Calculated properties

Formula  Symmetry  System  Functional  Remark  Formation energy [eV per atom]  expt.
SnZnS2  P-6m2, No. 187  -  vdW-DF2  -  -0.66  -
A15 Cr3Pt  Pm-3n  started as P42/mmc  PET-OMat-S (machine-learned potential)  -  0.00  -
Ti4CrFe2Ir  R3m, No. 160  -  SevenNet-0 (machine-learned potential)  -  -0.54  -
MnNi3F8  P2/m  -  LAK  doubtful: it includes the strain energy of another functional's geometry  -2.72  -
Ga3AlN3As  P3m1, No. 156  -  PET-OMAD-S (machine-learned potential)  -  -0.39  -
GaInAsSb  R3m  -  PET-OMat-S (machine-learned potential)  -  -0.20  -
Ag9InSnSb  P4mm, No. 99  -  r2SCAN+rVV10  doubtful: it includes the strain energy of another functional's geometry  0.01  -
CsV3F10  Pmma, No. 51  -  PBE+U  -  -3.20  -
W4Ag3  Fmm2  -  PET-OMat-S (machine-learned potential)  -  0.39  -
Li6MgCl8 Suzuki phase  -  -  PBEsol  -  -1.90  -
MnGeN2  P3m1, No. 156  -  PBEsol  not the ground state; doubtful: it includes the strain energy of another functional's geometry  0.02  -
Rb2InAlSe4  I-42m  -  PET-OMat-S (machine-learned potential)  -  -1.00  -
GaAlO3  Cm, No. 8  -  MACE-MPA-0+D3(BJ) (machine-learned potential)  -  -2.65  -
Cd3Zn5O8  Amm2, No. 38  -  LDA  -  -1.50  -
1T-PtS2  P-3m1, No. 164  -  MACE-MPA-0 (machine-learned potential)  doubtful: it includes the strain energy of another functional's geometry  -0.33  formation enthalpy = -110.1 kJ/mol (298 K)
MnFeBi  P-62m  -  r2SCAN  -  0.46  -
AgGaO2  Cmmm, No. 65  -  PBE  -  -1.10  -
Ba2SnZrO6  P4/mmm, No. 123  -  r2SCAN  doubtful: it includes the strain energy of another functional's geometry  -3.08  -
Ge2SnTiO6  P4/mmm, No. 123  -  PBEsol  -  -1.54  -
MoSiC2  P3m1, No. 156  -  PBEsol  -  0.17  -
Ba3Mn2O8  R-3m  -  r2SCAN  -  -2.59  -
BaLaAuSi3  Amm2  -  r2SCAN  -  -0.68  -
HfVO4  P-4m2, No. 115  -  PBE  -  -2.76  -
TaCo4Al  P-3m1, No. 164  moments aligned ferromagnetically  PBE  -  -0.23  -
HfTi5Si6  Pmmm, No. 47  -  PBE  doubtful: it includes the strain energy of another functional's geometry  -0.50  -
Rb2ScTa2O8  P4/mmm, No. 123  -  r2SCAN  doubtful: it includes the strain energy of another functional's geometry  -2.55  -
ZnTe  P6422, No. 181  -  r2SCAN+D3(BJ)  doubtful: it includes the strain energy of another functional's geometry  -0.39  ZnTe (cubic, F-43m): formation enthalpy = -120 kJ/mol
EuRhGa  Pnma, No. 62  -  PBE+U  -  -0.60  -
In2GaAlAs4  R3m  -  MACE-MPA-0 (machine-learned potential)  -  -0.30  -
K2Na4Ni2O5  P42/mnm  -  PBE+U  -  -1.34  -
ZnSiN2  R3m  -  SCAN  doubtful: it includes the strain energy of another functional's geometry  -0.60  -
LaScO3  P3m1, No. 156  -  WC  doubtful: it includes the strain energy of another functional's geometry  -3.52  -